First-principles data

Compound	Symmetry	Theory	Bulk modulus B [GPa]
orthorhombic BeMg<sub>4</sub>Se<sub>2</sub>Te<sub>3</sub>	Imm2	MACE-MPA-0 (machine-learned potential)	49